Simulation summary

Compound	Symmetry	System	Functional	Result	expt.
trigonal CsGeO6Br	No. 149	-	AM05	volume 16.3 Å³ per atom	-
trigonal Mg2Zn2SeTe3	No. 156	-	SevenNet-0+D3(BJ) (machine-learned potential)	volume 28.8 Å³ per atom	-
orthorhombic CO	No. 62	at 0.5 GPa	DFT-LDA	electron effective mass 1.42 electron masses	-
KBe2BO3F2	R32	started as R32	DFT (PBEsol)	energy relative to the R-3c structure 0.00 meV/atom	-
trigonal Zn2Sc2S2Se3	No. 164	-	rev-vdW-DF2	electron effective mass 0.45 electron masses	-
rhombohedral NbS2H	No. 160	-	rVV10	electron effective mass 0.75 electron masses	-
C12H12N2Te2	P-1	-	r2SCAN+D3(BJ)	hole mass (harmonic mean over directions) 1.268 m_e	-
bcc W	-	-	DFT (PBEsol)	bulk modulus 323 GPa	bulk modulus 308 GPa (bcc)